{"formula": "atomic H adsorbed on amorphous SiO2 with 4.1 F per nm²", "case": "coverage of 0.69 nm⁻²", "xc": "ωB97M-V//r²SCAN+rVV10", "remark": "not checked against measurements; distant slab atoms move, so it may depend on the cell's size; one small patch, and a learned potential made the glass; the surface is metastable, as it has a lower form; a bond of the surface opens", "adsorption energy, negative when adsorption is favourable [eV]": -0.08, "adsorption energy using one-half the total energy of free H₂ as the zero [eV]": 2.27}
{"formula": "Mo", "sg": "Im-3m", "case": "step along [01-1] (that of faces tilted towards (111)) on the (211) surface, unreconstructed, one layer high, from the vicinal (855) surface with terraces 11.7 Å wide, mean over the Mo atoms with 12 neighbours within 3.25 Å", "xc": "PBEsol", "displacement u_⊥ from the bulk lattice site (normal to the vicinal plane, positive outwards) [Å]": 0.02, "average bond length change relative to bulk [%]": -1.1, "centroid of the occupied d-projected DOS with respect to E_F [eV]": -2.63}
{"formula": "polar orthorhombic (Pca21) ZrO2 with Mg on 3.12% of the cation sites and compensating vacancies on 1.56% of the O sites", "case": "(111) film at +2% biaxial strain, one quasi-random Zr31MgO63 cell, uniform polarization reversal with the polar and spacer layers swapping roles", "xc": "HSE06 on r²SCAN+rVV10 geometries", "remark": "not checked against measurements", "transition-state energy for polarization switching, relative to the initial polar state [meV per formula unit]": 27.0}
{"formula": "alpha-Al2O3", "sg": "R-3c", "case": "N on O's site next to N on O's site, charge +1, spin 1/2, about C1 symmetry, nucleus: Al with 4 O at 1.76 to 2.22 Å and 2 N at 1.86 to 2.05 Å, 2.05 Å from the atom with the most spin", "xc": "HSE06", "remark": "the isotropic part lacks core polarization", "isotropic ²⁷Al HFCC [MHz]": -22.2, "axial part b of the aluminum-27 hyperfine interaction (A∥ = A_iso + 2b) [MHz]": 3.88}
{"formula": "amorphous In-Ga-O with In:Ga = 1:1", "case": "In atom (bonded to 6 O; 3.99 Å from the defect) at an O vacancy holding two H (charge +2; as one H on metal and a hydroxyl; the missing O was bonded to 2 In and 1 Ga; nearest metals Ga at 1.9 Å, In at 2.3 Å, In at 2.3 Å, Ga at 3.6 Å and In at 3.7 Å)", "xc": "LAK on r²SCAN geometries", "remark": "such values missed their lab check, which had only other elements; a learned potential made the glass; the sign means little, as η is near 1", "QCC C_Q for In-115 [MHz]": 172}
{"formula": "monoclinic Hf₀.₅Zr₀.₅O₂, space group P21/c, doped with calcium (3.12% of cation sites) and containing 1.56% compensating oxygen vacancies", "case": "coherent with the (111) plane of the polar phase at 0% biaxial strain, in its own most stable orientation, one SQS supercell (Zr₁₆Hf₁₅CaO₆₃)", "xc": "HSE06 on r²SCAN+rVV10 geometries", "remark": "not checked against measurements; the monoclinic phase is strongly distorted", "top of the occupied states relative to that of the polar orthorhombic Pca2_1 film, anion-aligned [eV]": -0.09, "CBM position referenced to the CBM of the polar Pca21 film, using anion alignment [eV]": 0.17}
{"formula": "unsaturated bond on a Ga atom bonded to three As atoms, close to the interface of Al₂O₃ on In₀.₅Ga₀.₅As(110)", "case": "0.8 Å inside In₀.₅Ga₀.₅As from its lower (110) interface with Al₂O₃ (interface 2)", "xc": "r2SCAN", "remark": "one site in one model; the same calculation in HSE06 failed its lab check on Si and SiC", "effective Hubbard correlation energy U of the defect at charge 0 [eV]": 0.08}
{"formula": "monoclinic Hf₀.₅Zr₀.₅O₂, space group P21/c, doped with dysprosium (18.8% of cation sites) and containing 4.69% compensating oxygen vacancies", "case": "zero stress, one Hf₁₃Zr₁₃Dy₆O₆₁ special quasirandom structure (SQS)", "xc": "PBEsol", "remark": "not checked against measurements; the polar phase is strongly distorted; a more distorted form of the stress-free polar phase is lower", "energy relative to the polar o-phase (Pca2_1) [meV per formula unit]": -21.5}
{"formula": "amorphous In-Ga-O with In:Ga = 3:1", "case": "O atom (bonded to 2 In and 2 Ga; 3.83 Å from the defect) at interstitial H (charge -1; as H on metal; nearest metals In at 1.8 Å, In at 2.2 Å, In at 2.5 Å, In at 3.0 Å and In at 3.1 Å)", "xc": "HSE06 on r²SCAN geometries", "remark": "such values missed their lab check; a learned potential made the glass; usually not the lowest form at this charge; the sign means little, as η is near 1", "NQCC C_Q for ¹⁷O [MHz]": -3.16}
{"formula": "B2 rhodium aluminide", "sg": "#221", "case": "no grain boundaries, completely diffuse surface scattering, orientation average", "xc": "r²SCAN + spin-orbit coupling + a Boltzmann size-effect model", "remark": "not checked against measurements; its bulk resistivity comes from a calculation that missed its lab check", "line resistivity at 295 K (5 nm CD, aspect ratio 1) [micro-ohm cm]": 39.3, "line resistivity at 295 K (10 nm CD, aspect ratio 1) [micro-ohm cm]": 22.6, "line resistivity at 295 K (20 nm CD, aspect ratio 1) [micro-ohm cm]": 13.9, "line resistivity at 295 K (50 nm CD, aspect ratio 1) [micro-ohm cm]": 8.26}
{"formula": "an isolated pair of neutral Na and Hf atoms", "case": "lowest electronic state found, relative to the separate atoms", "xc": "scalar-relativistic ωB97M-V", "remark": "not checked against measurements", "interaction energy at a separation of 0.25 Å [eV]": 7566.5, "interaction energy at a separation of 0.3 Å [eV]": 4846.3, "interaction energy at a separation of 0.35 Å [eV]": 3208.1, "interaction energy at a separation of 0.4 Å [eV]": 2213.2, "interaction energy at a separation of 0.45 Å [eV]": 1577.9, "interaction energy at a separation of 0.5 Å [eV]": 1148.1}
{"formula": "wurtzite GaN alloyed with Sc at 25% of cation sites, where Sc-containing and Sc-free basal cation planes alternate", "case": "stress-free Ga₃₆Sc₁₂N₄₈ supercell, coherent polarization reversal via the layered hexagonal structure", "xc": "PBEsol", "P_s along c (ΔP/2) [μC/cm2]": 122.0}
{"formula": "amorphous In-Ga-Zn oxide (In:Ga:Zn = 1:1:2)", "case": "Ga atom (bonded to 4 O; 2.25 Å from the defect) at interstitial H (charge -1; as a hydroxyl; nearest metals Ga at 2.3 Å, Zn at 2.4 Å, Zn at 2.5 Å, Ga at 2.6 Å and In at 2.8 Å)", "xc": "LAK on r²SCAN geometries", "remark": "such values missed their lab check; a learned potential made the glass; metals trap two of the electrons, and in HSE06 such forms are almost never as stable as charge +1; includes a lasting rearrangement of the glass", "⁷¹Ga C_Q [MHz]": -17.5}
{"formula": "amorphous TiO2 with 4.1 OH per nm²", "case": "reaction O-H* + Hf(NMe2)4 → O-Hf(NMe2)3* + HNMe2 (Hf(NMe2)4 = tetrakis(dimethylamido)hafnium) at a full inhibitor layer of aniline (bound by aniline + OH* → C6H6N* + H2O; 2.7 per nm²), less one molecule per cell,, 1.46 nm² cell", "xc": "r²SCAN+rVV10", "remark": "not checked against measurements; from a constrained structure, not a true saddle; one patch of a glass that a learned potential made", "ΔE‡ relative to the separated reactants [eV]": -1.48, "transition-state energy relative to the adsorbed state [eV]": 0.80, "shift of the transition-state energy by the inhibitor, inhibited less uninhibited surface, each at its best site [eV]": 0.71}
{"formula": "an adatom of H on the S face on free-standing monolayer WSSe (Janus 2H)", "xc": "rev-vdW-DF2", "equilibrium charge state at midgap [e]": 1}
{"formula": "3-atom W cluster on bare β-Si₃N₄(0001)", "case": "without surface reaction", "xc": "PBEsol", "remark": "the same calculation in r2SCAN+rVV10 missed its lab check; the surface is metastable, as it has a lower form", "energy of the heaped or upright form less the flat-lying form [eV]": 0.52}